Simulation summary

At the r2SCAN level, YCo3Al2 (P6/mmm) shows a largest spin moment within a sphere of 1.24 μB.
According to r2SCAN, ScTiZn2 (P4/mmm) has a largest spin moment within a sphere of 0.75 μB.
At the r2SCAN level, La3Si (Cmcm) shows a largest spin moment within a sphere of 0.16 μB.
According to r²SCAN+rVV10, GaUI6 (C2/m) has a largest spin moment within a sphere of 1.86 μB.
At the r2SCAN level, Mn2Ni3Rh3 (Pmmm) shows a largest spin moment within a sphere of 3.61 μB.
At the r2SCAN level, Mn3Au7 (C2/m) shows a largest spin moment within a sphere of 4.36 μB.
At the r2SCAN level, CaPdScO4 (C2/c) shows a largest spin moment within a sphere of 0.44 μB, a mean spin splitting in the top 1 eV of filled states of 0.043 eV, a mean spin splitting in the bottom 1 eV of empty states of 0.050 eV and a best other order less best altermagnet of -3.3 meV per magnetic atom.
According to r2SCAN, LaYMn4Si4 (P4/mmm) has a largest spin moment within a sphere of 3.39 μB and a best other order less best altermagnet of -52 meV per magnetic atom.
At the r²SCAN+U level, NaCoF4 (P2_1/c) shows a largest spin moment within a sphere of 3.08 μB, a mean spin splitting in the top 1 eV of filled states of 0.016 eV, a mean spin splitting in the bottom 1 eV of empty states of 0.004 eV and a best other order less best altermagnet of -0.1 meV per magnetic atom.
According to r2SCAN, Sc6AgIn5 (Cmmm) has a largest spin moment within a sphere of 0.30 μB.
According to r2SCAN, Sc6Co2Zn (Immm) has a largest spin moment within a sphere of 0.50 μB.
According to r²SCAN+U, BaCo2V2O8 (R-3) has a largest spin moment within a sphere of 2.59 μB.
According to r2SCAN, Cs(O2)4 (C2/m) has a largest spin moment within a sphere of 0.50 μB.
At the r²SCAN+U+rVV10 level, ordered Cs0.5Li0.5FeBr4 (C2/m) shows a largest spin moment within a sphere of 3.89 μB.
According to r2SCAN, SrCe2S4 (I-42d) has a largest spin moment within a sphere of 1.00 μB and a best other order less best altermagnet of -0.3 meV per magnetic atom.
According to r²SCAN+rVV10, NiS6F2 (C2/m) has a largest spin moment within a sphere of 1.63 μB.